Simulation summary

Formula & Symmetry & System & Method & Remark & Result \\
\hline
conversion of H$_2$O$_2$ and SiH$_2$(OH)(SiH$_3$) to H$_2$O and SiH(OH)$_2$(SiH$_3$) in an aqueous medium & - & undissociated molecules at 1 mol/L in pure water, no explicit solvent & DLPNO-CCSD(T)/CBS//B3LYP-D4 plus ωB97M-V/SMD solvation & checked against only a few measurements & Δ$_r$G(25 °C) -447.4 kJ/mol \\
amorphous In-Ga oxide (In:Ga = 1:2) & - & Ga atom (bonded to 4 O; to 5 O without the defect; 3.70 Å from the defect) at interstitial H (charge +1; as a hydroxyl; nearest metals Ga at 2.4 Å, In at 2.6 Å, In at 2.7 Å, In at 2.9 Å and Ga at 3.1 Å) & LAK on r2SCAN geometries & such values missed their lab check; a learned potential made the glass & ⁷¹Ga C_Q -12.9 MHz \\
hexagonal La$_2$O$_3$ & - & F–Zr defect pair ($\mathrm{F_{O}}$–$\mathrm{Zr_{La}}$), charge -1, spin 1/2, on the O site with 6 La at a mean 2.73 Å, about C1 symmetry, nucleus: F with 5 La at 2.61 to 2.93 Å and 2 O at 2.94 to 2.98 Å, part of the defect, 2.77 Å from the atom with the most spin & r2SCAN on HSE06 geometries & the cell is far too small for this state & site spin magnetisation (Voronoi-cell integration) 0.001 electrons \\
Al2O3 on In-terminated InP(001) & - & In dangling bond (backed by two P and one O) (charge +1; 0.9 Å into the InP from the interface; nearest its centre are In at 0.0 Å, O at 2.1 Å and P at 2.5 Å) in a stack & PBEsol on HSE06 geometries & atoms' shifts narrowly missed their lab check; one small model of the interface; includes a wider rearrangement of the stack & initial-state O 1s BE shift due to the defect for the atom with the higher of 2 distinct values 4.2 Å from its center 0.25 eV; defect-induced In 3d core-level binding-energy shift without final-state effects, for an individual atom 4.3 Å from the defect centre 0.25 eV; defect-induced P 2p BE shift without final-state effects (mean of 2 atoms 4.4 Å from the defect center) 0.21 eV \\
aqueous cleavage of the Si-O bond of Si(OH)3-OAs(OH)2 (a cluster model of arsenic-doped oxide) by HF with H3PO4 & - & 3 further explicit waters, etchant at 1 mol/L, its parts already together, associative path & LC-ωPBE-D3(BJ)/SMD//B3LYP-D4 & this method missed its lab check & ΔG of the reactant complex vs. separated reactants (25 °C) 13.9 kJ/mol; free energy of TS1 (Si–F formation with H transfer) relative to the isolated reactants at 25 °C 51.0 kJ/mol; relative free energy ΔG of the adduct IM1 at 25 °C (separated reactants taken as zero) 19.3 kJ/mol; TS2 free energy referenced to the free reactants (H-transfer step, T = 25 °C) 23.4 kJ/mol; relative Gibbs energy of the adduct INT2 (25 °C, separated reactants as zero) 23.2 kJ/mol; ΔG(TS3, Si–O cleavage) vs. separated reactants at 25 °C 39.4 kJ/mol \\
RuSi & Pm-3m & Cd on Si's site & optB86b-vdW on r2SCAN geometries & not checked against measurements; may not be converged with the cell's size & solution energy of Cd relative to bulk Cd and bulk Si 1.97 eV \\
bare Co(0001) & - & surface Co atom (bonded to 9 Co, and to Cl and Si of the adsorbate; 0.1 Å above the adsorbate-free surface's top heavy atom; one of 2 alike) beside the adsorbed product of the step SiCl4 → SiCl3* + Cl*, coverage 1.19 per nm² & RPBE ΔSCF on r2SCAN+rVV10 geometries & its lab check passed, but had no case like this; its calibration, in a metal, may not carry over; the product may have lower forms; about the mean of a spin-split line & Co 2p3/2 core-level binding energy (CLBE, Fermi-level reference, aligned to one measured peak) 778.12 eV \\
alpha-Al$_2$O$_3$ & R-3c & Hf–Si defect pair ($\mathrm{Hf_{Al}}$–$\mathrm{Si_{Al}}$), in its lowest form at each charge & r2SCAN & not checked against measurements & lowest principal value of the force dipole tensor at defect charge q = 0 (positive when it dilates the crystal) 22.3 eV; intermediate principal elastic dipole component, charge 0 (sign convention: positive = expansive) 28.7 eV; P$_1$ in the 0 charge state (elastic dipole principal values ordered P$_1$ ≥ P$_2$ ≥ P$_3$, positive for dilatation of the crystal) 28.7 eV \\
initially clean InP(110) after adsorption of 2.7 N atoms per nm² & - & 1.47 nm² cell & r2SCAN+rVV10 & a rebuilt layer, which a real surface needn't reach; from a provisional projection & avg. ICOHP (In–P back bonds, intact), before modification, surface In binding 1 added N -4.46 eV; average In-P back-bond ICOHP after surface modification (unbroken bonds, surface In with 1 added N) -4.66 eV \\
YF$_3$(010) with a single YF$_3$ unit added & - & reaction Y(hfac)2* + F* → YF(hfac)2(g) at the added Y atom (originally bonded to 6 F), 1.66 nm² cell & r2SCAN+rVV10 & not checked against measurements & desorption energy of the etching product 2.91 eV \\
cation-codoped polar orthorhombic HfO$_2$ containing Y (6.25% of cation sites) and Ta (6.25% of cation sites) & - & (001) film at -2% biaxial strain, one quasi-random Hf28Y2Ta2O64 cell, lowest unconstrained path found for polarization reversal in 32 formula units & HSE06 on r2SCAN+rVV10 geometries & not checked against measurements; the path passes a structure below both polar states & barrier height for polarization switching 35.7 meV per formula unit \\
beta-Ga$_2$O$_3$ & C2/m & Fe–S defect pair ($\mathrm{Fe_{Ga}}$–$\mathrm{S_{O}}$), in its lowest form at each charge & DD-r2SCAN & not checked against measurements & (0/−) defect level above the top of the valence band 4.46 eV; ∂(ε(0/-1) − E$_{VBM}$)/∂P 17 meV/GPa; d(E$_C$ − E$_T$)/dp, 0/-1 level 28 meV/GPa \\
Tm-doped monoclinic Hf$_{0.5}$Zr$_{0.5}$O$_2$ (P21/c) with Tm on 18.8% of cation sites and charge-compensating vacancies on 4.69% of O sites & - & stress-free, one quasi-random Hf13Zr13Tm6O61 cell & HSE06 on r2SCAN+rVV10 geometries & not checked against measurements; 4f levels left out & theoretical band-gap energy (counting any defect levels) 5.16 eV \\
amorphous In-Zn oxide (In:Zn = 2:1) & - & H atom (of a hydroxyl; nearest O at 0.993 and 1.74 Å; its O has In at 2.23 Å (which has 5 O), In at 2.25 Å (5 O), In at 2.29 Å (6 O)) at interstitial H (charge +1; as a hydroxyl; nearest metals Zn at 2.3 Å, In at 2.6 Å, In at 2.7 Å, In at 2.8 Å and In at 3.0 Å) & HSE06 on r2SCAN geometries & such values missed their lab check, which had only other elements; a learned potential made the glass & quadrupolar coupling C_Q(²H) 0.211 MHz; EFG tensor asymmetry 0.06 \\
tetragonal W$_2$N of β-Mo$_2$N type, bare (001) surface & - & ordered monolayer of the phosphonic acid C12H27O3P (R-PO(OH)2 → RPO3H* + ½ H2, R = dodecyl), 3.64 molecules per nm², 2 per cell & r2SCAN+rVV10 on rev-vdW-DF2 geometries & not checked against measurements & substrate workfunction (WF) before SAM deposition 3.92 eV \\
CoH(PF$_3$)$_4$ on Si-terminated CoSi$_2$(111) with 16.1 preadsorbed Si atoms per nm² & - & 1.49 nm² cell & rev-vdW-DF2 & - & q$_{ads}$ (Bader) -0.16 e; Δφ on adsorption -0.02 eV; highest-frequency harmonic mode of the adsorbate 1791 cm^-1 \\
the gas-phase ligand exchange Mo(CH3)3F3 + Al(CH3)3 → Mo(CH3)4F2 + Al(CH3)2F & - & - & PW6B95-D3(BJ)//ωB97X-D3(BJ) & not checked against measurements & enthalpy of reaction at 298 K -80.4 kJ/mol \\
Ge4 S1 Se3 & P-1 & W substitutional on Ge ($\mathrm{W_{Ge}}$), an ordered alloy, on the 2i site with 1 S + 2 Se neighbours at a mean 2.53 Å & DD-RSH-CAM & - & full width at half maximum of the emission band at 300 K for hole capture at charge 0 0.29 eV \\
the reactant complex of the gas-phase abstraction Rh(EtCp)(cod) + H → Rh(cyclo[C(CHCH3)CHCHCHCH])(cod) + H2 & - & doublet; cod: 1,5-cyclooctadiene & PW6B95-D3(BJ)//ωB97X-D3(BJ) & not checked against measurements & H$_{rel}$ (298 K, separated reactants as zero) -83.0 kJ/mol \\
the reaction cyclo[CH(SiI2)CHCHCHCH]* → (Cp)* + SiI2* on Ni/Si-terminated NiSi(010) (axes b < a < c) & - & - & RPBE//rev-vdW-DF2 & a bond is so stretched that an adsorbate may be little more than its pieces; the barrier may be far too high, as the path may not begin at the reactant's lowest pose & energy barrier for the surface reaction from the adsorbed initial state 0.88 eV \\
monolayer NbOI$_2$ in the NbOI$_2$-type structure & - & at -2% strain along the halogen-bridged axis with the other axis held, relaxed from a polar start & r2SCAN & the same calculation in r2SCAN+rVV10 missed its lab check & polar displacement of the metal atoms along the metal–oxygen chains 0.134 Å \\
hydroxylated α-cristobalite SiO$_2$(101) (single silanols, 4.9 OH/nm²) & - & reaction Mg-O-H* + SiMe3(NMe2) → Mg-O-SiMe3* + HNMe2 (next cycle's ligand exchange; following O-H* + MgCp2 → O-Mg(C5H5)* + CpH and then O-Mg(C5H5)* + H2O → O-Mg(OH)* + CpH; the grafted Mg is bonded to two O and one OH of the surface), 1.63 nm² cell & r2SCAN+rVV10 & the reference surface relaxed to a lower form; the starting fragment isn't quite the equation's & ΔZPE of adsorption prior to reaction -0.02 eV \\
t-phase (P42/nmc) ZrO$_2$ with La and Sc dopants on 3.12% and 3.12% of the cation sites and compensating vacancies on 1.56% of the O sublattice & - & stress-free, one quasi-random Zr30LaScO63 cell & HSE06 & not checked against measurements; the tetragonal cell is distorted, and is tetragonal only on average & orientationally averaged ε$_∞$ 4.65 \\
a shorted capacitor of polar (Pca21) Hf0.5Zr0.5O2 (001) between RuAl(110) electrodes & - & 8 cation planes thick, ordered alloy, CsCl-type RuAl strained to fit the film, abrupt single-domain model, polarization counted from cubic fluorite, with 1 O added for each outermost cation at its top interface, at the top electrode & spin-polarized r2SCAN+rVV10 on geometries relaxed without spin & the same calculation in r2SCAN+rVV10 missed its lab check; an electrode reconstructed; includes any change in the interface's bonding & n-type Schottky barrier for P away from the electrode relative to P toward it 0.17 eV \\
amorphous SnO2 & - & one Kr atom, at one cell's lowest site, centred 2.69 Å from the nearest atom of the undisturbed glass, closest contact Kr to O 2.83 Å & PBE0-D3(BJ) on r2SCAN+rVV10 geometries & not checked against measurements; a learned potential made the glass & solution energy (relative to the free gas, negative if bound) 0.27 eV \\
interstitial H near the interface of amorphous Al2O3 on amorphous Si3N4 & - & 3.8 Å into the amorphous Si3N4 from interface 2, bonded to 1 N at charge +1, bonded to 1 Si at charge -1 & HISS & one site in one model; a metastable level in HSE06; its rebonding leaves an atom further out short of a bond; the H stays a proton, with its electrons on the stack's own atoms; not converged with the cell's size; its depth differs with its charge; the same calculation in HSE06 missed its lab check & 0/-1 CTL referenced to the VBM of amorphous Si$_3$N$_4$ 1.33 eV \\
reaction AlCpI2* → AlCpI* + I* on Al/Rh-terminated RhAl(110) & - & - & rev-vdW-DF2 & this method missed its lab check; an adsorbate's ring lies on the surface, and has nearly left its metal & energy barrier for the surface reaction from the adsorbed initial state 0.13 eV \\
Ga1 N1 & - & Be–In defect pair ($\mathrm{Be_{Ga}}$–$\mathrm{In_{Ga}}$), charge 0, spin 1/2, about C1 symmetry, nucleus: Be with 3 N at 1.68 to 1.72 Å, part of the defect, 2.67 Å from the atom with the most spin & DD-PBE0 on HSE06 geometries & - & isotropic ⁹Be HFCC a$_{iso}$ 0.99 MHz; axial hyperfine constant (A∥ − a$_{iso}$)/2 of the ⁹Be nucleus -0.50 MHz; ⁹Be nuclear quadrupolar coupling constant C$_Q$ 2.11 MHz; site spin magnetisation (Voronoi-cell integration) 0.005 electrons \\
bare (001) surface of monoclinic HfO$_2$ & - & etch step Cl2(g) → Cl (on 1 Hf and 1 O) + Cl (on 2 Hf), with the surface's Hf-O formed, and Hf-O parted (Cl2 breaking its Cl-Cl bond), 1.06 nm² cell & rev-vdW-DF2//r2SCAN+rVV10 & not checked against measurements; a barrierless path may exist; a higher saddle may lie on the way; the saddle covers only a later part of the step; the saddle may be that of another motion; the surface is metastable, as it has a lower form & activation barrier from the start of the path 0.14 eV; energy of the transition state relative to the isolated reactants -1.13 eV; highest overall barrier between any state and a later state on the energy profile 0.14 eV \\
β-Si$_3$N$_4$(0001) surface with 6.0 NH$_2$/nm² and 6.0 NH/nm² & - & reaction Ta-N-H* + TiCl4 → Ta-N-TiCl3* + HCl (next cycle's ligand exchange; following N-H* + TaCl5 → N-TaCl4* + HCl and then N-TaCl4* + NH3 → N-TaCl3(NH2)* + HCl and then N-TaCl3(NH2)* + NH3 → N-TaCl2(NH2)2* + HCl and then N-TaCl2(NH2)2* + NH3 → N-TaCl(NH2)3* + HCl and then N-TaCl(NH2)3* + NH3 → N-Ta(NH2)4* + HCl; the grafted Ta is bonded to one NH of the surface), 1.50 nm² cell & transition-state theory on HSE06-D3(BJ)//r2SCAN+rVV10 with a ωB97M-V cluster correction & r2SCAN+rVV10 missed its lab check on barriers; a higher saddle may lie on the way; the products lie above the transition state; the saddle covers only a later part of the step & log₁₀ k from the initial state at 100 °C, with k in s⁻¹ -4.0; log₁₀ k from the initial state at 200 °C, with k in s⁻¹ -0.2; log₁₀ k from the initial state at 300 °C, with k in s⁻¹ 2.3; log₁₀ k from the initial state at 400 °C, with k in s⁻¹ 4.0 \\
the aqueous cleavage of the Ge-O bond of GeH(SiH3)2-OH (a cluster model of SiGe) by HF & - & 3 further explicit waters, etchant at 1 mol/L, associative path & r2SCAN-D4/SMD//B3LYP-D4 & this method missed its lab check & ΔG of the reactant complex vs. separated reactants (25 °C) 14.6 kJ/mol; first transition-state Gibbs energy referenced to infinitely separated reactants (germanium–fluorine bond formation and 4 hydrogen transfers, 25 °C) 51.6 kJ/mol; ΔG$_{IM}$ relative to the sum of the isolated reactants (adduct intermediate, T = 25 °C) 9.1 kJ/mol; product-complex free energy at 25 °C, referenced to the free reactants 11.1 kJ/mol \\
clean anatase TiO$_2$ (101) slab & - & ligand transfer O* + CF4 → O-CF3* + F*, which hands F to a top Ti atom (originally bonded to 5 O), 1.55 nm² cell & transition-state theory on rev-vdW-DF2//r2SCAN+rVV10 & not checked against measurements & base-10 logarithm of the forward rate per unoccupied site in s⁻¹, from the gas at 1 Torr, 150 °C -22.6; base-10 logarithm of the forward rate per unoccupied site in s⁻¹, from the gas at 1 Torr, 250 °C -17.8; base-10 logarithm of the forward rate per unoccupied site in s⁻¹, from the gas at 1 Torr, 350 °C -14.5; log10 k$_{ads}$→TS (s⁻¹) at 150 °C, adsorbed state as reactant -14.2; log10 k$_{ads}$→TS (s⁻¹) at 250 °C, adsorbed state as reactant -9.2; log10 k$_{ads}$→TS (s⁻¹) at 350 °C, adsorbed state as reactant -5.7 \\